DFT results

Formula & Method & Remark & Result \\
\hline
a-C-B (25 at.% B, balance C, density 3.028 g/cm³) & r2SCAN+rVV10 & a learned potential made the glass; the glass is under strong stress & cell pressure 15.7 GPa \\
amorphous aluminum scandium oxynitride (Sc/(Al+Sc) = 0.15, N/(N+O) = 0.13) & r2SCAN+rVV10 & a learned potential made the glass; this method failed its lab check; its conductivities tend to be low & Allen–Feldman κ at 600 K 1.75 W m⁻¹ K⁻¹ \\